According to RPBE ΔSCF on r²SCAN+rVV10 geometries, a C atom (in CO; bonded to O, and to O of the surface) of reacted dicobalt hexacarbonyl tert-butylacetylene (split into C10H10Co2O4 (on Ir), CO (on Ir and O) and CO2 (with O from the slab, with no bond to the surface)) on Ir(111), with a quarter layer of O in fcc hollows (2×2) (coverage 0.98 per nm²) (remark: not checked against measurements; other products may be lower) has a core-level C 1s binding-energy shift (relative to C bonded to O and Co in gaseous CCTBA, a mean over 6 such atoms, after adding the adsorbate-free surface's work function) of 1.22 eV.
According to rev-vdW-DF2, the decomposition of surface-bound CH3CH(CH3)OH to surface-bound CH3CH(CH3)O and H on Ru(0001) with 2.9 coadsorbed PF3 per nm² (surface cell area 1.02 nm²) (remark: this method missed its lab check on clean surfaces' barriers; any barrier to entering the layer is left out) has a transition-state level on the energy profile, with the gas-phase reactant as zero of -0.30 eV.
At the LDA on r²SCAN+rVV10 geometries level, an unsupported (101) nanosheet comprising 8 cationic layers of orthorhombic Pca21-ZrO2 (polar c axis, coverage of 3 HCl per 37 Å² on each face) (remark: not checked against measurements; includes the effect of the field from its faces' net charge; the bare film is only metastable; it may have no barrier to the lower form; only metastable) shows a mean HCl uptake energy per molecule, relative to the adsorbate-free film (negative if downhill) of -1.756 eV.
At the PBEsol on HSE06 geometries level, vanadium at the Si position paired with F at the C position in 4H-carborundum (4H polytype, charge -1, spin 3/2, on the hexagonal site of Si and the quasi-cubic site of C, about Cs symmetry, nucleus: C with 4 Si at 1.88 to 1.93 Å, 3.45 Å from the atom with the most spin, mean of 2 alike) shows an isotropic ¹³C hyperfine coupling constant of 10.3 MHz, a dipolar part of the ¹³C hyperfine interaction, (A∥ − A_iso)/2 of 1.37 MHz and a Voronoi spin population of the atom of 0.044 electrons.
According to HISS, a divacancy (V2) in germanium-I (spin-polarized, total moment 2 μB at charge state -2 and 1 μB at charge state -3) (remark: the spin is unsure; a lower electronic state was found; a real capture probably passes through an excited state; such barriers missed their lab check, and real ones can be far lower) has an E_b,n (classical, CC diagram, q = -2 before capture) of 0.27 eV.
According to r²SCAN molecular dynamics, a recoiling Al atom in Al2O3 (corundum structure, bonded to 6 O, 190-atom cell at 0 K, kicked along [0.22 -0.47 0.25 1], 41° from pointing at a bonded neighbour, on a line that passes 0.7 Å from the Al atom 2.6 Å ahead) has a maximum displacement of the primary knock-on atom after a recoil of 29.7 eV of 1.44 angstrom, a maximum displacement of the primary knock-on atom after a recoil of 35.7 eV of 1.63 angstrom, a maximum displacement of the primary knock-on atom after a recoil of 39.1 eV of 1.82 angstrom and a maximum displacement of the primary knock-on atom after a recoil of 42.8 eV of 1.94 angstrom.
At the PBEsol on rescaled r²SCAN geometries level, cleavage along the (111) plane of gallium sesquioxide (space group C2/m, no. 12) (isostructural with β-Ga2O3, a > c > b, 104° between a and c, split at a 1.16 Å gap between atomic planes, exposing oxygen on each side) (remark: not checked against measurements) shows an unrelaxed work of separation (both surfaces combined) of 3.78 J/m^2 and a σ_max of the rigid traction–separation curve (estimated at the r²SCAN peak position) of 31.8 GPa.
According to PBEsol ΔSCF on HSE06 geometries, a C atom (bonded to 4 Si at 1.90 to 2.03 Å; 1.2 Å from the defect's centre; 0.5 Å into the 4H-SiC from the interface at the C face (000-1) of 4H-SiC) at an O vacancy (charge 0; 0.7 Å into the amorphous SiO2 from the interface at the C face (000-1) of 4H-SiC) in a stack of 4H-SiC/SiO2 heterostructure formed on the polar faces (remark: atoms' shifts narrowly missed their lab check; one small model of the interface) has a change in the same atom's C 1s binding energy on introducing the defect of -1.09 eV, an initial-state C 1s binding energy shift relative to the same atom in the defect-free structure of -0.80 eV and a C 1s chemical shift due to final-state effects, relative to the same atom in the defect-free system of -0.29 eV.
According to DLPNO-CCSD(T)/CBS//B3LYP-D4 plus ωB97M-V/SMD solvation, the reaction of F⁻(aq) with the low-k SiOCH model cluster Si(OH)3-CH3 that breaks the Si–C bond (1 M etchant, 4 more waters treated explicitly, associative channel) (remark: this method missed its lab check) has a largest free energy barrier at 25 °C measured from the reactants or any preceding minimum of 161.9 kJ mol⁻¹ and a log10 of the Eyring rate constant per bond (s⁻¹) at 25 °C and 1 M etchant of -15.6.
According to TASK, Cu interstitial near the SiO2/Si3N4 interface (0.5 Å into the amorphous SiO2 from interface 2, bonded to 2 N + 2 O at charge +2, bonded to 1 N + 1 O + 2 Si at charge -1) (remark: one site in one model; a metastable level in HSE06; not converged with the cell's size; the same calculation in HSE06 missed its lab check) has a thermodynamic transition level ε(0/-1) relative to the valence band maximum of amorphous Si3N4 of 2.81 eV.
At the r²SCAN+rVV10 level, a C atom (in C11H13Hf; bonded to 3 H and Hf) of reacted HfCp2Me2 (split into C11H13FHf (with F from the slab, with no bond to the surface) and CH3 (on Si)) on β-Si3N4(0001) surface with 6.0 F and 6.0 NH per nm² (surface concentration Γ = 0.67 nm⁻²) (remark: other products may be lower) shows a shortest C-H bond distance of 1.09 angstrom, a longest C–H bond of 1.10 angstrom, an internuclear distance of the carbon-hafnium bond of 2.24 angstrom and a height above the topmost non-hydrogen atom of the adsorbate-free surface of 3.0 angstrom.
According to HISS, a •N≡Ga3 dangling bond with an added F, near the interface of Si3N4 on polar-face GaN (Si3N4/GaN interface 2, nitrogen-polar (000-1) orientation of the GaN, 1.1 Å into the GaN) (remark: one site in one model; the site was built around H, so may be tight; a lower structure may be missing; a nearby site is lower; a lower state of another sort isn't counted; not checked against measurements) has a binding energy of F relative to a free F atom (positive if bound), charge state 0 before and after binding of 2.52 eV and a binding energy relative to an isolated F atom (positive if bound) with the Fermi level at the valence band maximum of GaN of 2.52 eV.
According to r²SCAN+rVV10, Ir/Pt(100), single adatom at a close-packed step (remark: the adatom is metastable, as it's lower once it enters or rearranges the surface; functionals disagree on its spin) has a first-neighbor distance to Pt at the foot of the step of 2.54 angstrom, a q_Bader at the step foot of 0.15 e and an unsigned Hirshfeld atomic spin moment at the foot of the step of 1.13 μB.
At the G0W0@ωB97X-D3(BJ)//ωB97X-D3(BJ) level, gaseous Si2H3 (name: disilenyl radical) (remark: not checked against measurements) shows a binding energy of occupied level 7, counted from the highest, with levels of like energy grouped of 15.7 eV, a binding energy of occupied level 8, counted from the highest, with levels of like energy grouped of 17.8 eV and a binding energy of occupied level 9, counted from the highest, with levels of like energy grouped of 18.3 eV.
According to RPBE, diffusion of the interstitial F along the coincidence interface of tetragonal MoSi2(110) with β-Si3N4(0001) (near-coincidence 3:1 cell, rotated through 29.9°, Si3N4 layer under 3.1% and 2.8% in-plane strain) (remark: the same calculation in r2SCAN missed its lab check; an idealized interface; some host atoms leave their sites in the lowest form) has a diffusion barrier along [-111] of 1.20 eV, a migration energy barrier for the in-plane direction perpendicular to [-111] of 1.13 eV, a lowest activation energy for migration along the boundary minus that in the bulk of 0.84 eV and a migration barrier in the easiest direction minus the bulk's, plus the segregation energy of -3.89 eV.
According to r²SCAN on HSE06 geometries, Mg at the Si position paired with Ge at the Si position in alpha-quartz silicon(IV) oxide (charge -1, spin 1/2, about C1 symmetry, nucleus: O with 1 Ge at 1.74 Å and 1 Mg at 1.97 Å, with the most spin) (remark: HSE06, which gave the structure, may spread the hole too far) has a nuclear quadrupole coupling constant of ¹⁷O of 8.28 MHz and a Voronoi spin population of the atom of 0.498 electrons.
At the r2SCAN level, an extra Cd atom in porous OSG (SiCOH) with CH3:Si = 2:3 (ensemble mean over amorphous models, lowest-energy site in each) (remark: not checked against measurements; the glass is a bond-switching model) shows a double donor level (+2/+1) above E_v of 1.51 eV and a donor level (+1/0) above E_v of 1.97 eV.
At the r2SCAN level, a Zn atom (bonded to 4 O; 4.00 Å from the defect) at an O vacancy holding one H (charge -1; as H on metal; the missing O was bonded to 1 Ga and 2 Zn; nearest metals Zn at 1.4 Å, Ga at 1.6 Å, Zn at 2.3 Å, Zn at 3.2 Å and Zn at 3.3 Å) in amorphous ternary oxide containing gallium and zinc in a mole ratio of 1 to 2 (remark: such values missed their lab check; a learned potential made the glass; metals trap two of the electrons, and in HSE06 such forms are almost never as stable as charge +1) shows a ⁶⁷Zn quadrupole coupling C_Q (eQV_zz/h) of 18.3 MHz and a quadrupolar asymmetry parameter η_Q of 0.34.
According to RPBE ΔSCF on r²SCAN+rVV10 geometries, a W atom (bonded to 6 Cl, and to 2 Ni and 2 Al of the surface) of intact adsorbed WCl6 on bare NiAl (110) substrate (surface concentration Γ = 1.08 nm⁻²) (remark: not checked against measurements; partly dissociated, with a bond stretched by over 18%; may be in another magnetic state; at best metastable, as a reacted form is lower; less sure for a transition metal in a compound) has an E_B(W 4f7/2) + Φ(adsorbate-free surface) − E_B(W 4f7/2 of W bonded to 6 Cl in gas-phase WCl6) of -5.47 eV.
At the r2SCAN level, a missing O atom paired with Sr at the Hf position in ordered Hf0.5Zr0.5O2 (space group Pc, no. 7) (ordered phase of the alloy, minimum-energy defect configuration at each q) (remark: not checked against measurements) shows a minimum principal component of the elastic dipole tensor, charge state -2, Fermi level at the valence band maximum (positive for expansion) of 9.8 eV, an intermediate principal component of the defect elastic dipole in charge state -2, Fermi energy at the valence-band maximum, positive for a defect that expands the host of 16.0 eV and a maximum principal elastic dipole, charge -2, E_F − E_VBM = 0 (positive for expansion) of 20.0 eV.
According to rev-vdW-DF2, CCCHCHCC adsorbed on Si/Ti-terminated Ti5Si3(0001) (remark: this method missed its lab check; the program warned about an electronic state) has an energy of formation from CH4(g) and H2(g) of 6.47 eV.
According to optB86b-vdW, a bilayer of PtSSe (Se-Pt-S from the bottom) on PtS2 in AbC AcB stacking (sites lettered from the bottom, anions in capitals, strained to a common lattice) (remark: not checked against measurements; sensitive to the choice of valence shells) has a vdW gap d_vdW (atomic plane to atomic plane) of 2.837 angstrom.
According to harmonic transition-state theory on r²SCAN+rVV10//rev-vdW-DF2, the reaction Ni(Cp)* + H* → Ni* + CpH* on Al-terminated Ni2Al3(10-11) (remark: the same calculation in rev-vdW-DF2 missed its lab check on barriers; the saddle is only one stage's, and another may be higher; DFT didn't follow the whole path) has a log10 of the forward rate constant in s⁻¹ at 200 °C, per site at unit coverages of -18.7, a log10 of the forward rate constant in s⁻¹ at 300 °C, per site at unit coverages of -13.6, a log10 of the forward rate constant in s⁻¹ at 400 °C, per site at unit coverages of -10.0 and a log₁₀(k_−1/s⁻¹), reverse step, per site with θ = 1 for each reacting adsorbate, T = 300 °C of -1.1.
At the r2SCAN level, a Ga-on-As antisite paired with C at the As position in ZB gallium monoarsenide (in the q = +1 charge state) (remark: such values missed their lab check; the ground state's spin is unsure; one k-point can split like atoms by about 0.3 eV) shows an initial-state As 3d core-level binding-energy shift relative to the perfect crystal, averaged over 2 atoms 3.3 Å from the defect center of 0.29 eV, an initial-state As 3d core-level binding-energy shift relative to the perfect crystal, averaged over 2 atoms 4.5 Å from the defect center of 0.34 eV, an initial-state As 3d core-level binding-energy shift relative to the perfect crystal, averaged over 2 atoms 5.1 Å from the defect center of 0.04 eV, an initial-state As 3d core-level binding-energy shift relative to the perfect crystal, averaged over 2 atoms 5.2 Å from the defect center of 0.01 eV, an initial-state As 3d core-level binding-energy shift relative to the perfect crystal, averaged over 2 atoms 5.4 Å from the defect center of 0.37 eV and an initial-state shift in As 3d core-electron binding energy (ΔCEBE) from its perfect-crystal value, for a single atom 5.9 Å from the defect center of -0.01 eV.
At the rev-vdW-DF2 level, MoF6(ads) → MoF5(ads) + F(ads) on Mo3Si(110) (Si termination, Si precoverage 8.9 nm⁻²) (surface cell area 1.35 nm²) (remark: this method missed its lab check on clean surfaces' barriers; further bonds break past the saddle) shows an activation energy (E_a) relative to the adsorbed reactant state of 0.25 eV, a transition-state level on the energy profile, with the gas-phase reactant as zero of -1.44 eV and a change in apparent activation energy relative to the clean surface, both measured from the gas phase of -0.02 eV.
At the HSE06 on r²SCAN+rVV10 geometries level, lithium- and titanium-codoped wurtzite GaN, with 4.17% and 8.33% of cation sites occupied, respectively (0 GPa, one Ga42Ti4Li2N48 quasirandom supercell, lowest of the unconstrained ferroelectric switching paths found, 48 formula units) (remark: not checked against measurements) shows a ferroelectric switching barrier of 83.4 meV per formula unit.
According to PBEsol on HSE06 geometries, a Si dangling bond (backed by one Ge, one O and one Si) with added OH (charge 0; 0.2 Å into the amorphous SiO2 from the Si0.75Ge0.25/SiO2 interface at the channel's upper face; nearest its centre are O at 0.5 Å, H at 1.0 Å and Si at 1.3 Å) in a stack of HfO2/SiO2 dielectric stack on the (001) surface of Si0.75Ge0.25 constrained in plane to the Si lattice constant (remark: atoms' shifts narrowly missed their lab check; one small model of the interface; the alloy is an ordered stand-in) has a defect-induced initial-state O 1s core-level shift for one atom 3.8 Å from the defect center of -0.02 eV, an initial-state ΔBE(Si 2p) due to the defect (single atom, lower ΔBE of 2 site types 4.0 Å from defect center) of -0.02 eV, a defect-induced initial-state Si 2p binding-energy shift for one atom 4.0 Å from the defect center (higher-valued of 2 site types at that distance) of 0.05 eV, a defect-induced initial-state Si 2p core-level shift for one atom 4.1 Å from the defect center of -0.03 eV, a defect-induced initial-state O 1s core-level shift for one atom 4.4 Å from the defect center of 0.09 eV and a defect-induced initial-state Ge 2p core-level shift for one atom 4.7 Å from the defect center of -0.01 eV.
At the harmonic transition-state theory on rev-vdW-DF2 level, the reaction AlH3(N(CH3)3)* → AlH3* + N(CH3)3* on Al-terminated θ-CuAl2(001) precovered with 1.1 hfac per nm² (1.83 nm² cell, hfac: hexafluoroacetylacetonate) (remark: this method missed its lab check on clean surfaces' barriers; the saddle has no imaginary mode on a rigid slab; may be too fast, as any rise to the separated fragments isn't counted) shows a log10(k_f/s⁻¹) at 200 °C of 3.0, a log10(k_f/s⁻¹) at 300 °C of 4.8, a log10(k_f/s⁻¹) at 400 °C of 6.1 and a base-10 logarithm of the reaction probability per incident gas molecule at 300 °C, if not blocked by the layer of 0.0.
At the r²SCAN ΔSCF level, a Ga atom (with a share of the trapped electrons; neighbours O at 1.90, 1.91 and 1.91 Å; nearest metal Ga at 2.54 Å; 1.88 Å from the defect) at an O vacancy (charge 0; the missing O was bonded to 3 Ga; nearest metals Ga at 1.5 Å, Ga at 1.9 Å, Ga at 2.1 Å, Zn at 3.2 Å and Zn at 3.6 Å) in amorphous ternary oxide containing gallium and zinc in a mole ratio of 1 to 1 (remark: not checked against measurements; a learned potential made the glass; includes a lasting rearrangement of the glass) shows a core-electron binding energy shift ΔCEBE of Ga 2p from the Ga mean in the defect-free film of -0.49 eV.
According to r2SCAN, an O vacancy near the o-HfO2(100)/a-SiO2 interface (5.0 Å into the amorphous SiO2 from interface 1, total charge 0, reaction: Si-Si + H2O → Si-OH + H-Si) (remark: one path at one site in one model; may include a change elsewhere in the stack; the start differs between HSE06 and r2SCAN; not checked against measurements) has an IS energy referenced to the separated reactants, neutral site and gas-phase H2O of -0.36 eV.
According to optB86b-vdW on r²SCAN geometries, Pd at the Ni position in nickel disilicide (space group Fm-3m, no. 225) (remark: not checked against measurements) has a solution energy of Pd relative to bulk Pd and bulk Ni of 0.71 eV.
According to ωB97M-V//r²SCAN+rVV10, the etch step (*Si)2(*SiH)Si(OH) + HBr(g) → (*Si)2SiBr(OH) + *SiH2 (HBr breaking the Si-Si dimer bond) on Si(100)-(2×1) with mixed OH/H termination, one OH and one H on every dimer, all OH on a common side of the row (1.18 nm² surface cell) (remark: not checked against measurements; the surface is metastable, as it has a lower form) has a ΔE from the separated reactants to the product of -1.15 eV.